Q: What does mTASK give for S replacing Cl (S_Cl) in BaO₆Cl₂ in #43 (1/8 substitution)?
A: The net spin magnetisation per cell is 1.007 μB and the max. atomic spin moment m_s is 0.237 μB.

Q: What does DFT-PBEsol give for Ga₂Ru₈TaZr₅ in #10?
A: The formation energy per atom is -0.61 eV per atom.